DFT results

[r2SCAN+rVV10] isolated Ru adatom on Ta(110) under 3% biaxial tensile strain: shortest distance to an Ta atom at the transition state of the lowest-barrier hop = 2.36 Å, height above the topmost atom of the clean surface at the saddle point of the lowest-barrier hop = 1.76 Å, q_Bader at the saddle point of the easiest hop = -0.93 e, Hirshfeld spin moment (absolute value) of the diffusing adatom at the top of the lowest hopping barrier = 0.00 Bohr magnetons